First-principles data

Task: estimate the DFT (PBEsol) result for a HfMnIrRh(110) slab (F-43m) (4.4 Å film).
Answer: computed E_g 0.0 eV

Task: estimate the DFT (PBEsol) result for a MgRh2Al(110) slab (P4/mmm) (10.6 Å film).
Answer: D(E) averaged from about 0.2 eV below to about 0.2 eV above E_F 0.403 states/eV per atom

Q: What does TPSS give for Sr3CaZr4O12 (P-42m) (remark: doubtful: it includes the strain energy of another functional's geometry)?
A: The E_form is -3.3 eV/atom.

Q: What does DFT (PBEsol) give for a neutral Ga vacancy (12-fold site) in UCoGa5 (P4/mmm) (28-atom cell)?
A: The mean outward displacement of first-shell atoms from the defect site is -0.039 Å and the maximum host-atom displacement is 0.067 Å.

Task: estimate the AM05 result for the (0001) surface of V2Mo2Al3 (R-3m) (18.4 Å film).
Answer: computed E_g 0.0 eV

Q: What does SevenNet-0 (machine-learned potential) give for a neutral missing zinc atom in La13Zn2 (P-1) (30-atom cell, La-rich)?
A: The formation energy is 0.4 eV.

Q: What does BEEF-vdW give for TiMoC2 (R-3m)?
A: The D(E) averaged from about 0.2 eV below to about 0.2 eV above E_F is 0.341 states/eV per atom and the Fermi-surface average of v_F is 5.116 10⁵ m/s.

Task: estimate the optB88-vdW result for neutral silver on the gold site (next to 2 Ag, 7 Au and 2 Ge) in Au6Ag2Ge (Cmmm) (27-atom cell) (remark: doubtful: the cells may differ in a second way, such as a distortion that only some of them made, so their differences needn't come from the stated change).
Answer: D(E) averaged from about 0.4 eV below to about 0.4 eV above E_F 0.314 states/eV per atom